Relaxed structures from a DFT study of these cases:
- solid Os(C5Me5)(C11H11) (C11H11 has SMILES Cc1ccc(C)[c-]2cccc12); molecular crystal, hypothetical packing copied from the Ru analogue
- gaseous Os(C5Me5)(C11H11) (C11H11 has SMILES Cc1ccc(C)[c-]2cccc12); hypothetical packing copied from the Ru analogue

They can include metastable forms, forms that only their symmetry keeps from distorting, and reference structures, such as a clean host or a free molecule. Many lattices were held, and may come from another functional.

The crystal (OsC21H26), relaxed in rev-vdW-DF2 with the lattice free:
{"group": "P2_1/c", "cell": {"a": 8.479, "b": 13.96, "c": 15.878, "beta": 115.77}, "sites": [["C", "4e", 0.0068, 0.1705, 0.0161], ["C", "4e", 0.0304, 0.6796, 0.6508], ["C", "4e", 0.0511, 0.2158, 0.2601], ["C", "4e", 0.0623, 0.7124, 0.8022], ["C", "4e", 0.0661, 0.6313, 0.5812], ["C", "4e", 0.0674, 0.2342, 0.3529], ["C", "4e", 0.1105, 0.6461, 0.7474], ["C", "4e", 0.1723, 0.5517, 0.6092], ["C", "4e", 0.2174, 0.5307, 0.1029], ["C", "4e", 0.2181, 0.5618, 0.7728], ["C", "4e", 0.2455, 0.5167, 0.7031], ["C", "4e", 0.269, 0.0204, 0.8119], ["C", "4e", 0.2948, 0.5266, 0.8718], ["C", "4e", 0.3151, 0.5889, 0.1895], ["C", "4e", 0.3361, 0.5665, 0.283], ["C", "4e", 0.3958, 0.2049, 0.6745], ["C", "4e", 0.4123, 0.6756, 0.1947], ["C", "4e", 0.4344, 0.7241, 0.1167], ["C", "4e", 0.4467, 0.6394, 0.3461], ["C", "4e", 0.49, 0.1392, 0.0501], ["C", "4e", 0.4931, 0.7074, 0.2916], ["H", "4e", 0.0195, 0.7482, 0.4859], ["H", "4e", 0.0505, 0.6348, 0.4419], ["H", "4e", 0.0995, 0.7069, 0.8767], ["H", "4e", 0.1128, 0.1571, 0.2403], ["H", "4e", 0.1167, 0.0141, 0.6098], ["H", "4e", 0.1448, 0.1924, 0.4153], ["H", "4e", 0.1503, 0.162, 0.0528], ["H", "4e", 0.1509, 0.5771, 0.0413], ["H", "4e", 0.158, 0.0527, 0.7525], ["H", "4e", 0.191, 0.5048, 0.8925], ["H", "4e", 0.2026, 0.514, 0.5575], ["H", "4e", 0.2238, 0.0033, 0.8656], ["H", "4e", 0.2681, 0.2134, 0.6766], ["H", "4e", 0.3063, 0.0174, 0.5885], ["H", "4e", 0.3288, 0.047, 0.2202], ["H", "4e", 0.3447, 0.6945, 0.0481], ["H", "4e", 0.3705, 0.1879, 0.6019], ["H", "4e", 0.3716, 0.5835, 0.9211], ["H", "4e", 0.3722, 0.0757, 0.8411], ["H", "4e", 0.3725, 0.0936, 0.0154], ["H", "4e", 0.3812, 0.0354, 0.3815], ["H", "4e", 0.4081, 0.6983, 0.6153], ["H", "4e", 0.4092, 0.6113, 0.4696], ["H", "4e", 0.4303, 0.2158, 0.3757], ["H", "4e", 0.4549, 0.2116, 0.0207], ["H", "4e", 0.4612, 0.1422, 0.718], ["Os", "4e", 0.2094, 0.7062, 0.2407]]}

A free molecule (21 C, 26 H and 1 Os atoms), relaxed in rev-vdW-DF2:
48
pbc="F F F"
H 0.827 2.635 -3.353
H -1.573 2.907 -2.818
H 3.091 2.069 -2.753
H 3.223 0.918 -1.393
H 3.51 2.644 -1.116
H -3.441 2.809 -1.299
H -3.002 3.382 0.333
H -3.233 1.649 0.044
H 1.382 -2.25 3.242
H 0.261 -3.614 3.011
H -0.34 -2.055 3.625
H -2.94 -2.801 1.651
H -3.228 -1.091 1.251
H -2.373 -1.518 2.747
H 3.141 -1.812 -0.166
H 2.69 -3.438 0.398
H 2.922 -2.118 1.568
H -2.36 -2.018 -2.043
H -1.746 -0.347 -2.142
H -2.992 -0.766 -0.948
H 2.08 -1.34 -2.077
H 0.57 -0.609 -2.657
H 0.796 -2.375 -2.746
H 0.874 1.262 3.283
H 2.708 1.348 1.29
H -1.562 1.832 2.241
C 0.5 2.471 -2.322
C -0.887 2.628 -2.013
C 1.432 2.113 -1.375
C -1.389 2.433 -0.747
C 2.887 1.93 -1.682
C -2.841 2.579 -0.407
C 0.365 -2.517 2.919
C -2.499 -1.789 1.688
C 2.531 -2.358 0.568
C -2.082 -1.132 -1.445
C 0.99 -1.48 -2.129
C 0.666 1.479 2.238
C 1.64 1.521 1.179
C -0.629 1.778 1.685
C 0.96 1.914 -0.035
C -0.454 2.074 0.28
C 0.103 -2.07 1.516
C -1.195 -1.745 0.956
C 1.083 -2.003 0.449
C -1.015 -1.465 -0.451
C 0.394 -1.625 -0.765
Os 0.156 -0.042 0.721

A free molecule (21 C, 26 H and 1 Os atoms), relaxed in rev-vdW-DF2:
48
pbc="F F F"
H 3.253 2.902 -0.4
H 1.862 3.127 -2.432
H 3.562 2.304 1.915
H 2.43 1.061 2.519
H 2.151 2.767 2.903
H -1.61 3.375 -2.594
H -1.327 1.669 -2.972
H -0.225 2.916 -3.62
H 2.678 -1.188 1.35
H 2.36 -2.921 1.59
H 1.633 -1.721 2.685
H -1.035 -3.755 2.483
H -2.169 -2.389 2.607
H -0.52 -2.23 3.244
H 2.675 -0.557 -0.815
H 1.679 -0.396 -2.269
H 2.445 -1.961 -1.889
H -3.06 -3.428 -0.476
H -3.417 -1.761 -0.991
H -3.452 -2.181 0.733
H -0.385 -0.693 -3.127
H -2.057 -1.125 -2.71
H -0.901 -2.394 -3.176
H -2.793 1.037 2.025
H -0.276 1.267 3.007
H -2.751 1.667 -0.611
C 2.189 2.654 -0.335
C 1.386 2.783 -1.51
C 1.677 2.224 0.867
C 0.042 2.488 -1.522
C 2.503 2.084 2.111
C -0.818 2.621 -2.743
C 1.904 -1.915 1.637
C -1.118 -2.654 2.424
C 1.944 -1.08 -1.449
C -2.923 -2.362 -0.214
C -1.008 -1.444 -2.621
C -1.912 1.321 1.454
C -0.575 1.442 1.976
C -1.891 1.655 0.053
C 0.276 1.919 0.909
C -0.543 2.051 -0.287
C 0.712 -1.824 0.738
C -0.654 -2.15 1.094
C 0.735 -1.482 -0.667
C -1.471 -2.018 -0.101
C -0.607 -1.61 -1.19
Os -0.599 -0.097 0.399
